DFT results

Task: estimate the r2SCAN meta-GGA result for Fe1 Ni4 Pt4 (No. 139).
Answer: electronic density of states near the Fermi level (within about 0.4 eV) 0.713 states/eV per atom, spin polarization near the Fermi level -46.69 % and largest on-site spin moment 3.287 μ_B

Task: estimate the r2SCAN meta-GGA result for the neutral bismuth self-interstitial (Bi_i) in Bi3 Ca2 Zn2 (No. 2) (cell size N_atoms = 28).
Answer: electronic density of states near the Fermi level (within about 0.4 eV) 0.209 states/eV per atom

Task: estimate the DFT (PBEsol) result for Ga substituting for Sn (next to 12 Nb) in Ta2Nb10Sn3As (Pmmm) (1 in 6).
Answer: electronic density of states near the Fermi level (within about 0.4 eV) 1.019 states/eV per atom

Q: What does SG4 give for a tantalum substitutional on vanadium (Ta_V) in Ge1 Si1 Ti2 V2 (No. 99) (1 in every 8 substituted)?
A: The electronic density of states near the Fermi level (within about 0.4 eV) is 0.599 states/eV per atom.